Calculated properties

* MoSnTi2 [Cmcm]: PBEsol, Reuss's bound at 300 K bulk modulus in the Reuss approximation at 300 K calculated with the PBEsol functional 147 GPa
* Ag3GeTe4 [I-42m]: r²SCAN average volume per atom 31.1 Å^3/atom
* B2F7Li [P3]: r²SCAN average volume per atom 13.0 Å^3/atom
* NaO2Ta [P63/mmc]: r²SCAN m*_DOS,e 4.15 mₑ, minimum directional electron effective mass 0.80 mₑ, effective electron mass m_n* in the direction of largest mass 2.04 mₑ, energy of the next band above the CBM at the same k-point, relative to the CBM 0.50 eV, density of states effective mass of holes m_dh 0.71 mₑ, effective hole mass m_h* along the direction of smallest mass 0.63 mₑ